At the r²SCAN+rVV10 level, anti-CdI2-type dititanium oxide shows a computed energy band gap of 0.0 eV.
According to r2SCAN, Sr₂SnI₆ (R-3m, no. 166) has a computed energy band gap of 2.1 eV.
At the HSEsol level, AgScSeS (R3m) (on the lattice of AgInSeS) shows a computed energy band gap of 2.1 eV.
At the revTPSS level, bixbyite scandium oxide shows a computed energy band gap of 4.0 eV. As measured, Sc2O3 (Ia-3) has a band gap of 6.3 eV (bixbyite).